When Pd2P3S (space group C2/c) is calculated with r²SCAN+rVV10, the mass per unit volume is 5.36 g cm⁻³, the energy above the convex hull of competing phases is 10 meV per atom and the E_coh is 4.26 eV atom⁻¹.
When rhombohedral K2Cu3Se2Br (space group R-3m) is calculated with r²SCAN+rVV10, the bulk modulus B0 is 19 GPa.
When monoclinic NaBi4Mg2O4F9 (space group C2/c) is calculated with G0W0@r²SCAN (with r²SCAN's spin-orbit coupling added), the theoretical Eg^dir (G0W0+SOC) is 4.78 eV and the lowest direct bandgap relative to the fundamental bandgap (one-shot GW with spin-orbit interaction) is 0.01 eV.
We ran r²SCAN+rVV10 on Mg2PdAgGeSb (space group P21/m) and found that its bulk modulus B0 is 79 GPa.
We ran r2SCAN on Li3W2N4 (space group P-6m2) (remark: the magnetic order is undecided) and found that its net spin moment is 0.03 Bohr magnetons per atom.
We ran r2SCAN on tetragonal Cu2MgSnSe4 (space group I-4) and found that its bulk modulus B0 is 59 GPa.
When rhombohedral Sn2TeBr2 (space group R-3m) is calculated with r²SCAN+rVV10, the mean atomic volume is 33.1 A^3/atom.
When rhombohedral ScRhO3 (space group R-3) is calculated with r2SCAN, the net spin moment is 0.00 Bohr magnetons per atom.
We ran G0W0@r²SCAN on C12H9BNF5 (space group P1) and found that its theoretical direct–fundamental quasiparticle gap difference (G₀W₀, electron–hole interaction neglected) is 0.00 eV.
We ran r2SCAN on a (211)-oriented surface of NaCl-type MnN and found that its surface formation energy is 1.96 J/m².
When orthorhombic Cr3Al2Ge4 (space group Pmmn) is calculated with r2SCAN, the ΔEf is -0.03 eV atom⁻¹.
When monoclinic Rb3SbF6 (space group P21/c) is calculated with r²SCAN+rVV10, the theoretical band gap Eg is 4.47 eV.
When monoclinic InGaAl2Bi3As (space group Cm) is calculated with r²SCAN, with independent particles, the film extinction coefficient at 365 nm is 2.49 and the optical constant n of the film at a wavelength of 365 nm is 3.88.
We ran r²SCAN+U on rhombohedral Cs2HfMo3O12 (space group R32) and found that its theoretical band gap Eg is 3.18 eV.
We ran HSE06, on the structure from r²SCAN, of the electrons alone, at long wavelengths on Al2Sn3F12 (space group R3c) and found that its birefringence Δn calculated with HSE06 is 0.029 and its n_HSE06 is 1.605.
When Ca2AgO3 (space group Aem2) is calculated with r2SCAN, the mean atomic volume is 13.6 A^3/atom.